Computed values

ordered Ba₃Mg₀.₅Zn₀.₅O₄ (R32, rhombohedral) | HSE (remark: doubtful: it includes the strain energy of another functional's geometry) | energy of mixing ΔE_mix (reference states: Ba₃ZnO₄ and Ba₃MgO₄, both in space group R3̄c) -0.121 meV/atom